Calculated properties

Ag6Au3In2 (C2/m) was studied in r2SCAN meta-GGA, where its average Ag Bader charge equals 0.04 e, its average Au Bader charge equals -0.50 e and its average In Bader charge equals 0.65 e.